Cu in place of one Pt atom in the top plane of the Pt(111) surface by BEEF-vdW on rescaled rev-vdW-DF2 geometries (remark: the same calculation in rev-vdW-DF2 missed its lab check on pure metals) -> substitution energy of Cu for Pt relative to bulk Cu and bulk Pt -0.19 eV, energy of segregation from the corresponding site 4.6 Å deep to this site (negative if favorable) 0.30 eV